r2SCAN gives a monolayer of GaInS<sub>3</sub> adopting the α-In<sub>2</sub>Se<sub>3</sub> structure, layer sequence S–In–S–Ga–S from top to bottom (the polar form is the one with its fourfold metal below, uniform polarization reversal at fixed lattice) (remark: not checked against measurements) a polarization reversal barrier out of the polar state of 572.73 meV per 5-atom cell and a backward polarization reversal barrier from the reversed form of 6.68 meV per 5-atom cell. r2SCAN predicts that an O atom (bonded to 1 In and 3 Ga at 1.91 to 2.16 Å) in amorphous In-Ga-Zn oxide (In:Ga:Zn = 4:1:1) (defect-free, quenched sample 7) (remark: such values missed their lab check; a learned potential made the glass) has a nuclear quadrupole coupling constant C_Q of ¹⁷O of -3.04 MHz and an EFG asymmetry parameter η of 0.57.